First-principles data

According to HSE06 on r2SCAN geometries, an O atom (neighbours Ga at 1.95 Å (which has 4 O), Ga at 2.00 Å (4 O), In at 2.07 Å (4 O), Zn at 2.11 Å (5 O); 2.44 Å from the defect) at an O vacancy (charge +2; the missing O was bonded to 2 In, 1 Ga and 1 Zn; nearest metals Zn at 2.0 Å, In at 2.4 Å, Ga at 2.6 Å, In at 2.8 Å and Zn at 3.2 Å) in InGaZnO4 (amorphous, quench rate = 3 K/ps) (remark: such values missed their lab check; a learned potential made the glass) has a C_Q (e²qQ/h) of ¹⁷O of -3.21 MHz and an EFG asymmetry parameter η of 0.63.